## low-density a-InGaZnO4 model with ρ = 5.24 g·cm⁻³, Zn atom (neighbours O at 1.94, 1.96 and 1.97 Å; nearest metal Ga at 2.81 Å; 2.0 Å from the defect) at an O vacancy (charge +1; the missing O was bonded to 1 In, 1 Ga and 1 Zn; nearest metals Ga at 1.5 Å, Zn at 2.0 Å, In at 2.4 Å, Zn at 3.0 Å and In at 3.6 Å)
r²SCAN results
remark: a learned potential made the glass; this form is never the stable one in HSE06
local s spin magnetization inside the PAW sphere: 0.027 electrons
p component of the local spin magnetization in the PAW sphere: 0.033 electrons
spin-up minus spin-down d occupation in the atom's PAW sphere: 0.024 electrons

## isolated neutral Mn–Te diatomic system, lowest electronic state found, spin-unrestricted
scalar-relativistic CCSD(T) results
remark: unlike r2SCAN's
twice the total spin projection (2S_z) at 0.35 Å: 3
twice the total spin projection (2S_z) at 1 Å: 1

## bare Si(100), with buckled dimers (p(2×2)) versus methylated amorphous SiO2 (a model of SiOCH), with 2.8 Si-CH3 and 1.4 OH per nm², initial uptake of AsH3 with no inhibitor, precursor at 10 Pa
transition-state theory on r2SCAN+rVV10 (no better than guessing on published processes) results
remark: this method missed its lab check on sticking probabilities; first steps on ideal surfaces, not a film's selectivity; one patch of a glass that a learned potential made; the slab may have a lower form; this approach missed its lab check on selectivity
rate of uptake on bare silicon normalised to that on SiOCH (log10 of the ratio, 400 °C): 20.3
rate of uptake on bare silicon normalised to that on SiOCH (log10 of the ratio, 500 °C): 17.2

## monoclinic HfO2(-111) hydroxylated to 2.3 bridged and 2.3 terminal OH groups/nm², surface Hf atom (bonded to 6 O, and to C of the adsorbate; 1.5 Å below the adsorbate-free surface's top heavy atom; one of 2 alike) beside intact adsorbed MgCp2, coverage 0.76 per nm²
PBEsol ΔSCF on r2SCAN+rVV10 geometries results
remark: its lab check passed, but had no case like this; partly dissociated, with a bond stretched by over 18%; its calibration, in a metal, may not carry over; less sure for a transition metal in a compound
Hf 4f7/2 XPS peak position on a binding-energy scale zeroed at the adsorbate-free surface's vacuum level and calibrated with one measured line: 20.99 eV

## ZrAl in Cmcm, off-center O_Al
RPBE + defect scattering theory results
remark: not checked against measurements; may depend on the cell's size
average residual resistivity per at.% over crystal directions, dilute limit: 52.3 μΩ cm per at.%

## amorphous Si3N4, surface groups: 4.3 NH2/nm² + 4.3 NH/nm², H2 adsorbed on a full inhibitor layer of acetylacetone (enol) (bound by Hacac + NH2* → C5H7O2* + NH3; 3.4 per nm²), 1.16 nm² cell, gas at 10 Pa
transition-state theory on r2SCAN+rVV10 results
remark: this method missed its lab check on layers' densities and losses; one patch of a glass that a learned potential made; the slab has a lower form
log10 θeq of the intact molecule at 250 °C, neglecting reactions: -7.8

## isolated neutral Ge–Y diatomic system, lowest electronic state found, relative to the separate atoms
scalar-relativistic r2SCAN results
remark: not checked against measurements
interatomic potential energy U(r) at r = 2.2 Å: -1.487 eV

## SiOCH, modeled as methylated amorphous SiO2 with 2.8 Si-CH3 and 1.4 OH per nm², (diisopropylamino)silane adsorbed, 1.45 nm² cell
transition-state theory on ωB97M-V//r2SCAN+rVV10 results
remark: not checked against measurements; one patch of a glass that a learned potential made; the slab may have a lower form
molecular desorption activation energy from the local Arrhenius slope at 250 °C: 0.70 eV
log10 of the rate constant for non-dissociative desorption in s⁻¹ at 150 °C: 10.4
log10 of the rate constant for non-dissociative desorption in s⁻¹ at 250 °C: 12.0
log10 of the rate constant for non-dissociative desorption in s⁻¹ at 350 °C: 13.1